Simulation summary

Formula & Symmetry & Method & Result \\
\hline
PdCu2Sb2 & P21/m & r2SCAN+rVV10 & V/N 17.7 Å3/atom \\
YAl3Se6 & P2/m, No. 10 & r2SCAN+rVV10 & total magnetic moment per atom 0.00 Bohr magnetons per atom \\
La2TiWS6 & P21, No. 4 & r2SCAN+rVV10 & heat of formation -1.79 eV/atom \\
Cs4Na2Cu5AlF24 & P-1, No. 2 & r2SCAN+U & heat of formation -2.41 eV/atom \\